1. 3C-SiC (F-43m), B on C's site next to a vacancy of C, in its lowest form at each charge: HSE06 hybrid DFT (remark: not checked against measurements) acceptor ionization energy (0/-1) 2.03 eV, ∂(ε(0/-1) − E_VBM)/∂P -4 meV/GPa, linear pressure coefficient of E_CBM − ε(0/-1) 2 meV/GPa
2. zinc-blende AlP (F-43m), interstitial Ti: DD-RSH-CAM (remark: a lower state may be missing; less sure for a partly filled d or f shell; this method missed its lab check) ε(+2/+1) − Ev 1.13 eV, Ec − ε(+2/+1) 1.35 eV